Calculated properties

Crystal & System & Functional & Remark & Result \\
\hline
Si3H8 adsorbed on Si-terminated NbSi2(10-12) precovered with 5.2 I per nm² & 1.53 nm² cell & RPBE//rev-vdW-DF2 & the same calculation in rev-vdW-DF2 missed its lab check on clean surfaces; an adsorbed state may be short-lived & adsorption energy E_ads (negative = bound) 0.57 eV \\
W(CO)6 adsorbed on bare Pt(111) & coverage 0.94 per nm², intact & rev-vdW-DF2 & the same calculation in r2SCAN+rVV10 missed its lab check; at best metastable, as a reacted form is lower in r2SCAN+rVV10 & adsorption energy (negative if bound) -2.22 eV \\
adsorbed Ru(CO)4 on Ru(0001) with preadsorbed NH at 7.9 per nm² & in-plane cell area 1.02 nm² & r2SCAN+rVV10//rev-vdW-DF2 & the same calculation in rev-vdW-DF2 missed its lab check on clean surfaces; a ligand is bound by another atom than usual; the layer rearranges into a higher form than its reference, and a lower one may exist & adsorption energy E_ads (negative = bound) -4.32 eV \\
adsorbed N2O on Rh(111) with preadsorbed CO at 9.9 per nm² & in-plane cell area 1.01 nm² & r2SCAN+rVV10//rev-vdW-DF2 & the same calculation in rev-vdW-DF2 missed its lab check on clean surfaces; the slab's lower magnetic state isn't used & adsorption energy E_ads (negative = bound) -0.75 eV; adsorption energy penalty vs. the clean surface (positive = weaker binding) 0.04 eV \\